Calculated properties

compound; system; functional; bond length from Al to the ligand's O on N [Å]; bond length from Al to the ligand's carbonyl O [Å]; shortest Al–O_w bond distance [Å]; longest Al–water bond distance [Å]
aqueous species Al(C2H4NO2)(H2O)4²⁺; "octahedral, singlet, ligand bound by 1 O on N and 1 carbonyl O, protonated at amide N; ligand, in any protonation state: acetohydroxamate"; B3LYP-D4/C-PCM with no outer waters; 1.851; 1.888; 1.908; 1.948